{"formula": "γ-InSe (R3m) doped with Br on 6.25% of the Se sites (1.1×10²¹ cm⁻³)", "case": "bulk layered crystal, periodic array of neutral dopants, site beside 3 In (in its layer's upper half, along z), at the undoped r2SCAN+rVV10 lattice, site symmetry 3m", "xc": "r2SCAN+rVV10", "remark": "not checked against measurements; another form is close in energy, and other methods may prefer it", "basal-plane strain upon cell relaxation [%]": 0.100, "ratio of linear lattice strain to dopant concentration, ε/N [Å³]": 1.35, "theoretical energy gap change attributable purely to doping-induced lattice strain [eV]": -0.003}
{"formula": "gaseous WO2(OtBu)2⁺", "case": "doublet, cation of: bis(tert-butoxo)dioxotungsten", "xc": "ωB97X-D3(BJ)", "q_Hirshfeld(W) [e]": 1.00, "lowest Hirshfeld charge on a terminal O atom bonded to the central W [e]": -0.23, "most positive charge from Hirshfeld population analysis for a terminal oxygen attached to the tungsten centre [e]": -0.10, "Hirshfeld charge on each tert-butoxo ligand [e]": 0.16, "Hirshfeld spin population ρ_spin(W)": -0.04, "minimum Hirshfeld spin population on a terminal O atom bonded to the central W": 0.15}
{"formula": "a Si vacancy near the interface of HfSiO4 on Si(001)", "case": "3.1 Å into the Si from interface 1, the upper (001) face of Si against HfSiO4, at a site bonded to 4 Si", "xc": "HSE06", "remark": "one site in one model; the defect moves or rebonds away from this site", "total spin moment in charge state -1 [μB]": 1, "R_min(Si-Si) across the vacancy (charge -1) [Å]": 2.36, "largest atomic Hirshfeld spin population, on Si, charge state -1 [μB]": 0.13}
{"formula": "zinc-blende InP", "sg": "F-43m", "case": "Si on In's site next to a vacancy of P, in its lowest form at each charge", "xc": "HSE06", "relaxation volume at charge +1, Fermi level at the top of the valence band [Å³]": -21.7, "charge-state +1 relaxation volume, Fermi level pinned to the conduction band edge [Å³]": -7.6, "biaxial strain coefficient of the defect formation energy ((001) plane, tensile positive), lowest value over all orientations, charge state +1, Fermi energy at the valence-band edge [meV/%]": 66, "biaxial strain coefficient of the defect formation energy ((001) plane, tensile positive), highest value over all orientations, charge state +1, Fermi energy at the valence-band edge [meV/%]": 129, "strain derivative of the defect formation energy for uniaxial stress along [110] (tensile strain positive), charge state +1, EF at the VBM, minimum over defect orientations [meV/%]": -3, "max. dE_f/dε over orientations (uniaxial stress ∥ [110], tensile ε > 0, q = +1, EF = E_VBM) [meV/%]": 131}
{"formula": "alpha-quartz SiO₂", "sg": "P3₂21", "case": "P_Si-P_Si, net magnetization 1 μB (q = -1), 0 μB (q = -2), metastable geometry for q = -2", "xc": "HSE06", "remark": "one charge is never the lowest (negative U); it has rearranged away from the named sites; such energies were too low in their lab check", "vertical photoionization energy for electron emission from charge state -2 [eV]": 3.61, "vertical emission energy for recombination of a valence band hole with the defect in charge state -2 [eV]": 4.22}
{"formula": "amorphous In-Ga-Zn oxide (In:Ga:Zn = 1:4:1)", "case": "O atom (bonded to 1 In and 2 Ga; 3.53 Å from the defect) at an O vacancy (charge +2; the missing O was bonded to 1 In and 2 Ga; nearest metals Ga at 2.1 Å, In at 2.1 Å, Ga at 2.6 Å, Ga at 3.0 Å and In at 3.5 Å)", "xc": "r²SCAN", "remark": "not checked against measurements; a learned potential made the glass; without the cell's charged background, about 0.2 eV higher per unit of positive charge; with the core hole its sign may differ", "initial-state O 1s core-level shift (CLS) from the mean O binding energy in the defect-free film [eV]": -0.17, "initial-state O 1s core-level shift (CLS) from the same atom's binding energy in the pristine structure [eV]": -0.04}
{"formula": "a-In–Ga–Zn–O with cation ratio In:Ga:Zn = 3:2:1", "case": "O atom (bonded to 2 In, 1 Ga and 1 Zn; to 1 In, 1 Ga and 1 Zn without the defect; 2.49 Å from the defect) at interstitial H (charge -1; as H on metal; nearest metals In at 1.8 Å, Ga at 2.4 Å, Ga at 2.9 Å, In at 2.9 Å and Zn at 3.0 Å)", "xc": "HSE06 on r2SCAN geometries", "remark": "such values missed their lab check; a learned potential made the glass; usually not the lowest form at this charge", "¹⁷O quadrupole coupling C_Q (eQV_zz/h) [MHz]": -4.63}
{"formula": "Ru₂Si", "sg": "Pnma", "case": "isolated [010] wire in vacuum, 0.93 nm in diameter,, longitudinal transport at 300 K, one 21-atom Ru₁₄Si₇ unit per period", "xc": "RPBE on rescaled r2SCAN geometries", "remark": "not checked against measurements; functionals differ widely on its moments", "ballistic conductance [G₀]": 4.01, "Sharvin conductance per unit area [×10¹⁵ S/m²]": 0.446, "Sharvin conductance per unit area relative to the bulk value": 0.604, "conductivity normalised by its bulk value at the same constant τ": 0.280, "majority-spin fraction of the ballistic conductance [%]": 47}